Computed values

Ba2CuO3Br [C2/m]
functional: r2SCAN+rVV10
atomic volume: 22 Å^3/atom

Na2Ta3W6H11 [Imm2]
functional: r2SCAN
heat of formation: -0.1 eV/atom